NiV2O6 [C2/m], at 300 K by r2SCAN+U → lattice thermal conductivity within one 100 nm grain (a) 3.9 W/(m K), lattice thermal conductivity within one 100 nm grain (b) 5.7 W/(m K), lattice thermal conductivity within one 100 nm grain (c) 3.5 W/(m K)
L12 MnPt3, at 300 K by DFT (r2SCAN) → median free path (heat carriers) 19 nm, median speed (heat carriers) 1.9 km/s, median lifetime (heat carriers) 9.3 ps
Ge2AsS2 [C2/m], electrons by r2SCAN + spin-orbit coupling (remark: The undoped crystal's own electrons and holes change the coefficient by 10 μV/K or more up to 10²¹ per cm³ at 300 K, up to 10²¹ at 600 K and up to 10²¹ at 900 K, and the second set's often at heavier doping and lower temperature too. Those values, of which some even have their sign reversed, hang on the overlap, and on giving electrons and holes the same relaxation time. r2SCAN can close a real gap. HSE06 gives these bands no gap) → Seebeck coefficient at 300 K (doping 1e+18 per cm³) 6 μV/K, Seebeck coefficient at 300 K (doping 1e+19 per cm³) 6 μV/K, Seebeck coefficient at 300 K (doping 1e+20 per cm³) 6 μV/K, Seebeck coefficient at 300 K (doping 1e+21 per cm³) 9 μV/K
ThRh2B2C [I4/mmm] by PBEsol + spin-orbit coupling → plasma energy (a) 4.1 eV, plasma energy (c) 4.8 eV
ordered Mg0.5Hg0.5Te [Pmn2_1] by r2SCAN+rVV10 → computed least direct gap 1.00 eV, computed band gap with spin-orbit coupling 0.80 eV
Nb2CTeS [P3m1] by PBEsol + spin-orbit coupling → plasma energy (a) 1.8 eV, plasma energy (c) 0.80 eV
Cu2SiS3 [Cmc21], holes by HSE06 + spin-orbit coupling → Seebeck coefficient at 600 K (doping 1e+18 per cm³) 626 μV/K, Seebeck coefficient at 600 K (doping 1e+19 per cm³) 428 μV/K, Seebeck coefficient at 600 K (doping 1e+20 per cm³) 241 μV/K, Seebeck coefficient at 600 K (doping 1e+21 per cm³) 110 μV/K
scheelite-type SrMoO4 [I41/a] by DFT (r2SCAN) → rms displacement along one axis at 0 K (Sr) 0.040 Å, rms displacement along one axis at 0 K (Mo) 0.036 Å, rms displacement along one axis at 0 K (O) 0.062 Å
LaRhIr [Imma] by DFT (r2SCAN) → highest phonon energy 27 meV
indium β-alumina (InAl11O17), at 600 K by DFT (r2SCAN) → lattice thermal conductivity 3.8 W/(m K), isotopically pure lattice thermal conductivity 3.8 W/(m K), lattice thermal conductivity in 100 nm grains 3.5 W/(m K), lattice thermal diffusivity 1.1 mm²/s, isochoric heat capacity 3.42 MJ/(m³ K), heat capacity weighted anharmonic linewidth percent of frequency 3.4
MgWO4 [Pbcn], at 300 K by DFT (r2SCAN) → cubic forces at classical thermal displacements percent of harmonic 14, four phonon percent of heat carrying phonons scattering 4, tunnelling percent of conductivity 7
Ca3MgO4 [P4/mmm] by hybrid DFT (HSE06) → electronic permittivity 3.32, refractive index 1.82, birefringence 0.010, reflectance below the gap 0.085, electronic polarisability 10.7 Å³ per formula unit